First-principles data

crystal & system & method & result \\
\hline
CCHCHCCHC(ads) on TiSi$_2$(021) (C49 structure, Si termination, a < c < b) & - & rev-vdW-DF2 & shortest adsorbate-to-substrate C–Si bond distance 1.84 angstrom; shortest adsorbate-to-substrate C–Ti bond distance 2.19 angstrom; maximum C-C bond length within the adsorbate 1.46 angstrom; max. C-H bond length (adsorbate) 1.10 angstrom \\
layered hexagonal (held flat) GaN with Sc on 33.3% of the cation sites, with the dopants confined to every second basal plane & stress-free, Ga32Sc16N48 cell & r2SCAN+rVV10 & mean Bader charge on Sc atoms 1.91 e; mean Bader charge on Ga atoms 1.66 e; mean Bader charge on N atoms -1.74 e \\